Computed values

Zr segregated at the Σ5 (310)[001] symmetric tilt grain boundary in fcc Al, most favorable segregation site, 1 solute per 1.01 nm² by r²SCAN (remark: may depend on the cell's size) => solute-to-nearest-Al distance for the Zr solute 2.90 Å, Voronoi cell volume of the Zr solute 20.1 Å3